Task: estimate the PBEsol result for Ba2AuP (space group R3m).
Answer: incompressibility 29 GPa

Task: estimate the PBEsol result for KNa2As (space group Fm-3m, cubic).
Answer: incompressibility 23 GPa

Task: estimate the PET-MAD-S 1.6 (machine-learned potential) result for ScCd2 (space group P6/mmm).
Answer: incompressibility 66 GPa

Q: What does PET-OMat-S (machine-learned potential) give for AgSn2Sb3 (space group Cc)?
A: The incompressibility is 37 GPa.

Task: estimate the PBEsol result for YGa2AlN4 (space group I-4, tetragonal).
Answer: incompressibility 164 GPa

Task: estimate the HSE06 result for TaNi (space group Cmcm, orthorhombic).
Answer: incompressibility 232 GPa

Q: What does PBEsol give for NaSbO2 (space group C2/c, monoclinic)?
A: The incompressibility is 41 GPa.

Task: estimate the PET-OMAD-S (machine-learned potential) result for Rb3AuBr2 (space group Immm, orthorhombic).
Answer: incompressibility 13 GPa

Task: estimate the HSE06 result for NiPtCuAl (space group Pmmm, orthorhombic).
Answer: incompressibility 192 GPa

Q: What does PBEsol give for VFeCoIn (space group F-43m, cubic) (remark: not the ground state)?
A: The incompressibility is 197 GPa.

Task: estimate the PBEsol result for HfAgZn2 (space group F-43m).
Answer: incompressibility 123 GPa

Q: What does PBEsol give for Y2SnMoO8 (space group I-4, tetragonal)?
A: The incompressibility is 137 GPa.

Q: What does PBEsol give for RbSnAs (space group P3m1, trigonal)?
A: The incompressibility is 27 GPa.

Task: estimate the PBEsol result for MgZn5O6 (space group P31m).
Answer: incompressibility 140 GPa

Task: estimate the PBEsol result for Pd3PtIn4 (space group Pm, monoclinic).
Answer: incompressibility 127 GPa

Q: What does LDA give for ordered Mg0.5Zn1.5Pt (space group P6/mmm, hexagonal)?
A: The incompressibility is 150 GPa.

Task: estimate the PBEsol result for InAlBP3 (space group P3m1, trigonal).
Answer: incompressibility 87 GPa

Q: What does LDA give for NiGe2 (space group Fm-3m, cubic)?
A: The incompressibility is 127 GPa.

Q: What does PBEsol give for MgCuZn2Se4 (space group I-42m, tetragonal)?
A: The incompressibility is 62 GPa.

Q: What does SOGGA give for Mg2Sn2P3As (space group C2, monoclinic)?
A: The incompressibility is 59 GPa.

Task: estimate the PET-OMat-S (machine-learned potential) result for KLiO (space group P4/nmm, tetragonal).
Answer: incompressibility 35 GPa

Task: estimate the N12 result for Ba2Ag2S2Se (space group C2/m, monoclinic).
Answer: incompressibility 25 GPa

Q: What does PBEsol give for BaZnCd (space group C2/m, monoclinic)?
A: The incompressibility is 33 GPa.

Task: estimate the PBEsol result for CoPdSi2 (space group Pmc2_1, orthorhombic).
Answer: incompressibility 189 GPa

Task: estimate the LDA result for cubic BaNbO3 (15 GPa).
Answer: incompressibility 265 GPa

Q: What does LDA give for MgPd2As (space group Fm-3m, cubic)?
A: The incompressibility is 140 GPa.

Q: What does PET-OMAD-S (machine-learned potential) give for SrRh2SiAs (space group I4mm, tetragonal)?
A: The incompressibility is 97 GPa.

Q: What does HSE06 give for Ta2Ni3Ir (space group R-3m, rhombohedral)?
A: The incompressibility is 263 GPa.

Task: estimate the MACE-MPA-0+D3(BJ) (machine-learned potential) result for Ca3SSe2 (space group P-3m1).
Answer: incompressibility 56 GPa

Task: estimate the PBEsol result for Ca3Ag2Al (space group P4/mmm, tetragonal).
Answer: incompressibility 42 GPa

Q: What does r2SCAN give for TaRhIrAl (space group Pmmm, orthorhombic)?
A: The incompressibility is 250 GPa.

Task: estimate the PBEsol result for VTaCN (space group P31m, trigonal).
Answer: incompressibility 287 GPa